DFT results

Within r2SCAN meta-GGA, Ni2Pt3Cu3 [Immm] is found to have an elastic constant (C44) of 88.2 GPa, an elastic constant (C55) of 96.1 GPa and an elastic constant (C66) of 88.1 GPa.
Within r2SCAN meta-GGA, Y4Ta2Sn3C3 [C2/c] is found to have a plasma frequency of 2.48 eV, a rms Fermi velocity of 3.64 ×10⁵ m/s, a resistivity times mean free path of 30.7 ×10⁻¹⁶ Ω m², a lowest plasma frequency of 1.54 eV, a highest plasma frequency of 3.08 eV and a resistivity times mean free path along best axis of 20.6 ×10⁻¹⁶ Ω m².
Within r2SCAN meta-GGA, MnPt7Si2 [I4/mmm] is found to have a formation energy of -0.68 eV/atom.
Within r2SCAN meta-GGA, the 119Sn Mössbauer spectrum of Sc5Sn [Cmmm] is found to have an isomer shift against CaSnO3 or SnO2 (Sn) of 1.60 mm/s, a quadrupole splitting (Sn) of -0.26 mm/s, a field gradient Vzz (Sn) of 2.79 ×10²¹ V/m² and a field gradient's asymmetry (Sn) of 0.83.